Simulation summary

trigonal KNaTeO3 in P-3
functional: r2SCAN meta-GGA
r2SCAN gap without the coupling: 3.86 eV